Compound  System  Theory  Remark  log10 of the number of barrier crossings per second per free site from the gas at 1 Torr, 100 °C  log10 of the number of barrier crossings per second per free site from the gas at 1 Torr, 200 °C  log10 of the number of barrier crossings per second per free site from the gas at 1 Torr, 300 °C  log10 of the number of barrier crossings per second per free site from the gas at 1 Torr, 400 °C
alpha-cristobalite SiO2 (101) surface, single silanol coverage 4.9 /nm²  reaction O-Fe(C5H5)* + H2O → O-Fe(OH)* + CpH (co-reactant's ligand exchange; following O-H* + FeCp2 → O-Fe(C5H5)* + CpH; the grafted Fe is bonded to one O and one OH of the surface), 1.63 nm² cell  transition-state theory on RPBE//r2SCAN+rVV10  r2SCAN+rVV10 missed its lab check on barriers  -2.4  -1.4  -0.8  -0.4